formula; symmetry; theory; remark; theoretical band-gap energy [eV]
PbAlOsO₆; P312; HSE06; -; 0.61
Li₄Sr₃P₄; Immm; r2SCAN; -; 0.44
C16H12N2S4; P-1; HSE06; -; 3.50
Cu₆MgO₈; Fm-3m; HSE06; -; 0.00
V₇O₁₃; P1; HSE06; -; 1.18
Cs₃PrHo₂S₆; C2/m; HSE06; 4f levels left out; 2.99
ZnP₃O₉; Cc; r2SCAN; -; 0.00
V2Fe3Ge; P63/mmc; HSE06; -; 0.00